First-principles data

- Ge2SbGaTe5 (P3m1), point defect V_Te⁰ (next to 3 Ga), 36-atom cell, chemical potentials of the pure elements: LDA formation enthalpy 1.08 eV
- ordered W0.5Mo0.5O3 (P4mm), point defect V_Mo⁰, 32-atom cell, chemical potentials of the pure elements: PBEsol formation enthalpy 16.63 eV
- CsFeS2 (Imm2), point defect O_i⁰, 32-atom cell, chemical potentials of the pure elements: PBE formation enthalpy -0.92 eV
- In3Te4 (R-3m), neutral Te interstitial, 28-atom cell, Te-rich: PET-OMAD-S (machine-learned potential) (remark: doubtful: it includes the strain energy of another functional's geometry) formation enthalpy 1.38 eV
- B1 lithium chloride, point defect Li_i⁰, supercell of 54 atoms, under lithium-rich conditions: vdW-DF formation enthalpy 3.23 eV
- Sr4SiIBr3 (P-43m), neutral Br-on-Si antisite, 36-atom cell, from the pure elements: MACE-MPA-0+D3(BJ) (machine-learned potential) formation enthalpy -2.40 eV
- Pb6SnSe7 (I4/mmm), point defect V_Pb⁰ (site 2 of 3), 28-atom cell, chemical potentials of the pure elements: PET-OMAD-S (machine-learned potential) formation enthalpy 2.02 eV
- rocksalt titanium nitride (Fm-3m), point defect V_Ti⁰, supercell of 32 atoms, under nitrogen-rich conditions: PBE formation enthalpy -0.07 eV
- InSb3S6 (Cm), point defect V_S⁰ (site 2 of 6), 30-atom cell, chemical potentials of the pure elements: r²SCAN+D4 (remark: doubtful: it includes the strain energy of another functional's geometry) formation enthalpy 1.59 eV
- HfZrCN (P3m1), point defect V_N⁰, 36-atom cell, chemical potentials of the pure elements: SevenNet-0 (machine-learned potential) formation enthalpy 2.96 eV
- TiMo2PtS8 (P3m1), point defect V_Mo⁰ (site 2 of 2), 36-atom cell, chemical potentials of the pure elements: PBE (remark: doubtful: it includes the strain energy of another functional's geometry) formation enthalpy 5.84 eV
- Li2Mg4PtNi (R-3m), point defect Mg_Pt⁰, 32-atom cell, chemical potentials of the pure elements: r²SCAN+rVV10 (remark: doubtful: it includes the strain energy of another functional's geometry) formation enthalpy 2.78 eV